Compound; Symmetry; System; Method; Remark; Result
baddeleyite (zirconia); -; vacancy–strontium complex (VO–SrZr), charge -1, spin 1/2, on the O site with 3 Zr at a mean 2.09 Å, about C1 symmetry, nucleus: O with 3 Zr at 2.07 to 2.15 Å, 2.15 Å from the atom with the most spin; PBEsol on HSE06 geometries; -; "¹⁷O isotropic hyperfine coupling constant -5.12 MHz; electron–nuclear dipolar coupling constant T for ¹⁷O (A∥ = A_iso + 2T) -1.97 MHz; ∫(ρ↑ − ρ↓) dV over the atom's Voronoi cell 0.035 electrons"
HfO₂ (hafnium oxide); Pca2₁; zirconium–titanium complex (ZrHf–TiHf), charge +1, spin 1/2, about C1 symmetry, nucleus: O with 2 Hf at 2.14 to 2.26 Å, 1 Ti at 2.15 Å and 1 O at 2.30 Å, with the most spin; r²SCAN on HSE06 geometries; "a lower, rearranged state exists; the electron may be partly the host's own; in a test radical the isotropic part was over 25% off the all-electron value"; "¹⁷O isotropic hyperfine coupling constant -84.7 MHz; electron–nuclear dipolar coupling constant T for ¹⁷O (A∥ = A_iso + 2T) -88.6 MHz"
α-Al2O3; R-3c; interstitial Ir, charge 0, spin 1/2, about C1 symmetry, nucleus: O with 3 Al at 1.84 to 1.88 Å and 1 Ir at 2.01 Å, 2.01 Å from the atom with the most spin; PBEsol on HSE06 geometries; this charge is never the stable one; "¹⁷O isotropic hyperfine coupling constant -23.1 MHz; electron–nuclear dipolar coupling constant T for ¹⁷O (A∥ = A_iso + 2T) -11.7 MHz; nuclear quadrupole coupling constant of ¹⁷O -4.15 MHz; ∫(ρ↑ − ρ↓) dV over the atom's Voronoi cell 0.068 electrons"